First-principles data

With transition-state theory on rev-vdW-DF2//r²SCAN+rVV10, we obtain for the reaction [C5H7O2]* + Mo(NMe2)4 → NMe2* + [C5H7O2]Mo(NMe2)3* (Mo(NMe2)4 = tetrakis(dimethylamido)molybdenum) at a full inhibitor layer of acetylacetone (enol) (bound by Hacac → C5H7O2* + ½ H2; 2.7 per nm²), less one molecule per cell, on bare W(110) (1.48 nm² cell, gas at 10 Pa) (remark: not checked against measurements; from a constrained structure, not a true saddle; its electronic state is in doubt; with estimated vibrations) a base-10 logarithm of the unimolecular rate constant from the adsorbed state in s⁻¹ at 250 °C of -16.1.

With GGA-PBEsol, we obtain for the (001)-oriented fcc Cu/fcc Rh bimetallic interface (listed from the bottom up, matched at 10:9 surface cells, strained by up to 0.4%, each crystal's close-packed rows turned from the last one's by 18°) (remark: the same calculation in r2SCAN missed its lab check; an idealized interface) a W<sub>adh</sub>, Rh on Cu of 3.55 J m-2.

With r²SCAN+rVV10, we obtain for (cyclopentadienyl)tris(dimethylamido)hafnium adsorbed on a full inhibitor layer of benzenethiol (bound by PhSH → C6H5S* + ½ H2; 5.4 per nm²), less one molecule per cell, on Cu (111), bare (1.48 nm² cell) a min. d(H···H) between adsorbate and inhibitor of 2.15 angstrom, a Δz of the precursor's Hf from the undisturbed layer's top heavy atom, positive above it of 3.9 angstrom and a net charge of the adsorbed molecule by Bader charge analysis of 0.01 e.

With optB88-vdW//r²SCAN+rVV10, we obtain for the reaction Ru(C6H6)(chd) → C12H13Ru* + H* (by C-H scission; Ru(C6H6)(chd) = (benzene)(1,3-cyclohexadiene)ruthenium) at a full inhibitor layer of (dimethylamino)trimethylsilane (bound by SiMe3(NMe2) → SiC5H14N* + ½ H2; 1.9 per nm²), less one molecule per cell, on Ru (0001), bare (1.57 nm² cell) (remark: not checked against measurements; a higher saddle may lie on the way) a TS energy relative to separated reactants of -1.65 eV, an activation barrier relative to the adsorbed state of 0.10 eV and a shift of the transition-state energy by the inhibitor, inhibited less uninhibited surface, each at its best site of 0.81 eV.

With ωB97M(2) with measured sublimation enthalpies and rev-vdW-DF2's formation energy of the solid, we obtain for the reaction Ni(PF3)4(g) + Si2Cl6(g) + 3 H2(g) → NiSi2(s) + 4 PF3(g) + 6 HCl(g) (remark: the same calculation in ωB97M-V missed its lab check) a 298 K reaction enthalpy of 6.88 eV.

Calculations on gaseous Ru(CO)3(NCMe) (name: (acetonitrile)tricarbonylruthenium) with B2GP-PLYP-D3(BJ)//ωB97X-D3(BJ) (remark: not checked against measurements) yield an ionization energy without geometry relaxation of 7.70 eV, an adiabatic ionization energy of 6.91 eV, an electron affinity E(optimized neutral) − E(optimized anion) of 0.85 eV and a vertical detachment energy (VDE) of the anion of 1.40 eV.

With GGA-PBEsol, we obtain for the band of the Ge-H stretch of GeH bonded to three Ge (9 modes per cell) on H-terminated Ge(111) (one H per surface Ge atom) (1.2 nm² cell) (remark: not checked against measurements) a surface-normal component of the infrared intensity per cell of 190 km/mol.

Calculations on a Cu<sub>i</sub> center in tetragonal perovskite lead titanate with r²SCAN with HSE06 band edges (remark: a lower state may be missing; less sure for a partly filled d or f shell; the host's gap is unsure) yield an E(3+/2+) - E<sub>VBM</sub> of 0.49 eV, an E<sub>CBM</sub> - E(3+/2+) of 2.57 eV, an E(2+/+) - E<sub>VBM</sub> of 1.64 eV and an E<sub>CBM</sub> - E(2+/+) of 1.42 eV.

With B2GP-PLYP-D3(BJ)//ωB97X-D3(BJ), we obtain for the gas-phase dissociation Mo(iPr)Cl5 → MoCl5 + iPr (remark: not checked against measurements) a BDE at 0 K of 0.69 eV.

With HSE06 on r²SCAN geometries, we obtain for Pb_i in amorphous Si<sub>3</sub>N<sub>4</sub> (charge +2, Fermi level at mid-gap, mean over cells' lowest sites) (remark: not checked against measurements; a learned potential made the glass; the guest binds to a flaw of the glass in some cells) an E<sub>sol</sub> (ref. free Pb atom) of -0.27 eV.

With a mean-field microkinetic model on RPBE//rev-vdW-DF2 (worse than guessing on published processes), we obtain for thermal (plasma-free) ALD of Rh on Rh(111), RhH(PF<sub>3</sub>)<sub>4</sub> + CH<sub>3</sub>CH<sub>2</sub>OH chemistry (doses: 10 Pa for 2 s then 100 Pa for 10 s, with 5 s purges) (remark: this model missed its lab check; no growth of Rh; that may be false, as this functional puts deposition too far uphill) a net Rh gain per ALD cycle at a substrate temperature of 100 °C of 0.00 atoms/nm², a net Rh gain per ALD cycle at a substrate temperature of 200 °C of 0.00 atoms/nm², a net Rh gain per ALD cycle at a substrate temperature of 300 °C of 0.00 atoms/nm² and a net Rh gain per ALD cycle at a substrate temperature of 400 °C of 0.00 atoms/nm².

Calculations on the reaction 5/4 [Al(N(CH3)2)3]2(g) + NiCp(NO)(g) + 1/10 H2(g) → NiAl(s) + 1/2 Al(N(CH3)2)3(g) + AlCp(g) + 3/5 HN(CH3)2(g) + 27/5 CH3NCH2(g) + NH3(g) + H2O(g) with optB88-vdW//rev-vdW-DF2 (remark: this method missed its lab check, putting depositions too far uphill) yield an E<sub>elec</sub>(products) − E<sub>elec</sub>(reactants) of 7.02 eV, a Gibbs free energy change at 200 °C for gaseous reactants and products each at 1 bar of 0.67 eV, a Gibbs free energy change at 300 °C for gaseous reactants and products each at 1 bar of -0.54 eV and a Gibbs free energy change at 400 °C for gaseous reactants and products each at 1 bar of -1.73 eV.

Calculations on a Ga atom (neighbours O at 1.81, 1.81, 1.87 and 1.99 Å; nearest metal Zn at 2.87 Å; 5.68 Å from the defect) at an O vacancy holding one H (charge 0; as H on metal; the missing O was bonded to 1 Ga and 3 Zn; nearest metals Ga at 1.8 Å, Zn at 1.9 Å, Zn at 2.2 Å, Zn at 2.7 Å and Zn at 3.3 Å) in amorphous multicomponent oxide with In, Ga and Zn cations in a mole ratio of 1:3:6 with LAK on r²SCAN geometries (remark: a learned potential made the glass; this form is never the stable one in HSE06) yield a site-projected s spin magnetisation (PAW sphere) of 0.003 electrons, a p-orbital spin population in the atom's PAW sphere of 0.017 electrons and a spin-up minus spin-down d occupation in the atom's PAW sphere of 0.018 electrons.

With transition-state theory on rev-vdW-DF2//r²SCAN+rVV10, we obtain for the reaction Ru(EtCp)2 → Ru(EtCp)* + EtCp* (Ru(EtCp)2 = bis(ethylcyclopentadienyl)ruthenium) at a full inhibitor layer of butanal (bound by butanal → C4H7O* + ½ H2; 5.9 per nm²), less one molecule per cell, on Mo (110), bare (1.54 nm² cell, gas at 10 Pa) (remark: not checked against measurements; from a constrained structure, not a true saddle; the final products' energy is unknown; the inhibitors move aside, over an unknown barrier; with estimated vibrations) a log10 of the site-normalized net reaction rate in s⁻¹ at 150 °C, with competing channels neglected of -77.5, a log10 of the site-normalized net reaction rate in s⁻¹ at 250 °C, with competing channels neglected of -63.0 and a log10 of the site-normalized net reaction rate in s⁻¹ at 350 °C, with competing channels neglected of -53.1.

Calculations on the reaction Ru(CH2C(CH)CH2)* → Ru* + CH2C(CH)CH2* on Ru/Si-terminated CsCl-type RuSi(110) with harmonic transition-state theory on optB88-vdW//rev-vdW-DF2 (remark: the same calculation in rev-vdW-DF2 missed its lab check on barriers) yield a log10 of the forward rate constant in s⁻¹ at 200 °C of -2.4, a log10 of the forward rate constant in s⁻¹ at 300 °C of 0.3, a log10 of the forward rate constant in s⁻¹ at 400 °C of 2.2 and a log10 k<sub>b</sub> (s⁻¹ per site, unit coverages) at 300 °C of 10.2.

With r²SCAN+rVV10, we obtain for the reaction Si-N + H2O → Si-OH + H-N of one molecule with one Si-N bond in amorphous SiOCN (hydrogen content 11 at.%, cell composition Si<sub>40</sub>O<sub>40</sub>N<sub>18</sub>C<sub>10</sub>H<sub>14</sub>) (at one 1.68 Å bond picked for a low transition state, with the attacked Si bonded to 3 O and 1 N, and the leaving N to 1 H and 2 Si at angles of 118° and 125° to the bond, at the transition state) (remark: the glass is a bond-switching model; the attacked bond doesn't fully break) a net atomic charge on the attacked Si (Bader) of 3.24 e, a Bader charge on the leaving N atom of -1.89 e, a Bader effective charge of the O atom originating from the molecule of -1.36 e and a partial charge (Bader) on the transferred H of 0.62 e.